Mg6Ag2Pd (P-3m1, trigonal), on the lattice of Mg6Rh2Pd / DFT (r2SCAN) / computed bandgap energy 0.00 eV
CaPtSiGe2 (I4mm), +1.2% biaxial strain in the (110) plane / HISS / computed bandgap energy 0.00 eV